Simulation summary

NaAlSe$_{2}$ [R$\bar{3}$m, no. 166] / BEEF-vdW / lowest q = 0 optical phonon frequency ν$_{opt}$ (minus sign if imaginary): 108.4 cm-1
TeS [P1, no. 1], (001) in-plane biaxial strain of -2% / r2SCAN meta-GGA (remark: doubtful: it relaxed to a cell whose proportions differ from the given one's by over 8%) / lowest q = 0 optical phonon frequency ν$_{opt}$ (minus sign if imaginary): 49.32 cm-1 / mean electronic dielectric constant ε$_{∞}$: 10.36 / n$_{∞}$ (orientational average): 3.219
ordered InSe$_{0.5}$S$_{0.5}$ [Pmn2$_{1}$, no. 31] / PET-MAD-S 1.6 (machine-learned potential) / lowest q = 0 optical phonon frequency ν$_{opt}$ (minus sign if imaginary): 37.65 cm-1 / lattice thermal conductivity (κ$_{xx}$ + κ$_{yy}$ + κ$_{zz}$)/3 at 300 K: 5.159 W/(m K) / isotropic average of the lattice thermal conductivity tensor at 300 K in the absence of isotopic disorder: 5.201 W/(m K)
SnCd$_{4}$Se$_{5}$ [I$\bar{4}$, no. 82] / MACE-MPA-0 (machine-learned potential) / lowest q = 0 optical phonon frequency ν$_{opt}$ (minus sign if imaginary): 32.57 cm-1
ordered Al$_{0.5}$In$_{0.5}$O [I4mm, no. 107] / r2SCAN meta-GGA / lowest q = 0 optical phonon frequency ν$_{opt}$ (minus sign if imaginary): 206.8 cm-1 / mean electronic dielectric constant ε$_{∞}$: 4.463 / n$_{∞}$ (orientational average): 2.112 / birefringence Δn (n$_{e}$ − n$_{o}$): 0.120
GaAl$_{3}$N$_{3}$P [Cm, no. 8], (010) in-plane biaxial strain of +3% / PET-MAD-S 1.6 (machine-learned potential) / lowest q = 0 optical phonon frequency ν$_{opt}$ (minus sign if imaginary): 153.3 cm-1
Na2Ca2SbBi [P4mm] / r2SCAN meta-GGA / lowest q = 0 optical phonon frequency ν$_{opt}$ (minus sign if imaginary): -42.50 cm-1 / mean electronic dielectric constant ε$_{∞}$: 6.814 / n$_{∞}$ (orientational average): 2.610
germanium diphosphide [Pa$\bar{3}$, no. 205], external pressure of 16 GPa / r2SCAN meta-GGA / lowest q = 0 optical phonon frequency ν$_{opt}$ (minus sign if imaginary): 105.4 cm-1